First-principles data

- Al at the Σ19 (116)[11̄0] symmetric tilt grain boundary in bcc Mo, solute replacing Mo at 3.3 Å from the GB plane, coverage of 1 atom per 0.61 nm²: r2SCAN meta-GGA (remark: this method missed its lab check) E_seg vs. substitutional solute in bulk Mo (E_seg < 0: segregation favored) -0.15 eV